First-principles data

Compound	Symmetry	Case	Method	Remark	Principal ¹⁸¹Ta hyperfine value (smallest in size) [MHz]	Principal ¹⁸¹Ta hyperfine value (middle in size) [MHz]	Principal ¹⁸¹Ta hyperfine value (largest in size) [MHz]
4H-SiC	-	Ta_Si, 4H polytype, charge 0, spin 1/2, on the quasi-cubic site of Si, about C1 symmetry, nucleus: Ta with 5 C at 2.02 to 2.92 Å, part of the defect and with the most spin	HSE06	transition-metal guests' couplings missed their lab check; not fully relaxed; much of the isotropic part may be the PAW potential's error; the PAW potential made test molecules' isotropic parts too large; the orbital term is left out, and may be large; the isotropic part lacks core polarization; in a test radical the isotropic part was over 25% off the all-electron value	-138	-211	-315
monoclinic HfO2	P21/c, #14	Lu_Hf–Ta_Hf complex, charge -1, spin 1/2, about C1 symmetry, nucleus: Ta with 7 O at 2.00 to 2.24 Å, part of the defect and with the most spin	HSE06	transition-metal guests' couplings missed their lab check; much of the isotropic part may be the PAW potential's error; the PAW potential made test molecules' isotropic parts too large; the orbital term is left out, and may be large; the isotropic part lacks core polarization; in a test radical the isotropic part was over 25% off the all-electron value	-337	-449	-604
zinc-blende GaAs	F-43m, #216	Ta_i, charge +1, spin 1, about C3v symmetry, nucleus: Ta with 4 Ga at 2.52 to 2.70 Å and 6 As at 2.83 to 2.89 Å, part of the defect and with the most spin	HSE06	transition-metal guests' couplings missed their lab check; much of the isotropic part may be the PAW potential's error; the PAW potential made test molecules' isotropic parts too large; the orbital term is left out, and may be large; the isotropic part lacks core polarization; in a test radical the isotropic part was over 25% off the all-electron value	-143	-143	-194